U3LaCs4Se8 [R-3m, rhombohedral] by r²SCAN+rVV10 -> atomic volume 34 Å³ per atom
RhPd2S4 [Imma, orthorhombic] by DFT (r2SCAN) -> atomic volume 18 Å³ per atom